PET-MAD-S 1.6+D3(BJ) (machine-learned potential) run on 2H-plumbous iodide (space group P-3m1, #164), freestanding sheet, number of layers: 3 finished: cleavage energy = 0.19 J/m2
DFT-LDA run on rhombohedral graphite (carbon) (space group R-3m, #166), freestanding sheet, number of layers: 2 finished: cleavage energy = 0.14 J/m2
PET-OMat-S+D3(BJ) (machine-learned potential) run on BiSbTe3 (space group P2/m, #10), freestanding sheet, number of layers: 2 finished: cleavage energy = 0.40 J/m2
PBE+D3(BJ) run on BiSbSeTe2 (space group C2/m, #12), freestanding sheet, 1-layer finished: cleavage energy = 0.43 J/m2
PBE+D3 run on vulcanite (cupric telluride) (space group Pmmn, #59), freestanding sheet, number of layers: 2 finished: cleavage energy = 0.46 J/m2
SevenNet-0+D3(BJ) (machine-learned potential) run on NaSbSeTe (space group Pmn21, #31), freestanding sheet, number of layers: 2 (remark: doubtful) finished: cleavage energy = 0.60 J/m2
DFT-LDA run on Hg3B2O6 (space group R-3c, #167), freestanding sheet, number of layers: 2 finished: cleavage energy = 0.86 J/m2
PBE+D3(BJ) run on AuAsP2Se7 (space group C2, #5), freestanding sheet, number of layers: 2 finished: cleavage energy = 0.37 J/m2
PBE+D3(BJ) run on CaCdBr4 (space group C2/m, #12), freestanding sheet, 1-layer finished: cleavage energy = 0.19 J/m2
DFT-LDA run on scandium sesquitelluride (space group R-3m, #166), freestanding sheet, number of layers: 3 finished: cleavage energy = 0.24 J/m2
PBE+D3(BJ) run on titanium disulphide (space group P-3m1, #164), freestanding sheet, number of layers: 3 finished: cleavage energy = 0.57 J/m2
PBE+D3(BJ) run on HfZr2SnSe8 (space group C2/m, #12), freestanding sheet, number of layers: 2 finished: cleavage energy = 0.43 J/m2